Simulation summary

- nitrogen occupying one sulfur site in a single layer of 2H-MoS2 in vacuum with both in-plane lattice constants expanded by 2%: r2SCAN+rVV10 most stable charge with Fermi level in mid gap 0.00 e
- an adatom of Hf on free-standing monolayer h-BN: hybrid DFT (HSE06) most stable charge with Fermi level in mid gap 0.00 e, highest stable charge 1 e, lowest stable charge -1 e
- Br adsorbed on free-standing single-layer 2H-WSe2: rev-vdW-DF2 most stable charge with Fermi level in mid gap -1 e
- CH2 on S's site in free-standing monolayer 2H-WS2: r2SCAN+rVV10 most stable charge with Fermi level in mid gap 0.00 e